Calculated properties

calcite (calcium carbonate), at p = 20 GPa; HSE06@PBE; computed direct band gap 7.489 eV
Ca3NSb (Pm-3m), -2% biaxial strain in the (111) plane; r2SCAN; conduction-band effective mass 0.20 mₑ